When Sr$_{2}$Au$_{3}$Ga in No. 25 is calculated with PET-OMAD-S (machine-learned potential) (remark: without LO-TO splitting), the top optical phonon is 186 cm-1.
When In$_{2}$B$_{3}$AsBi$_{4}$ in No. 160 is calculated with HSE12s, the calculated band gap is 0.00 eV.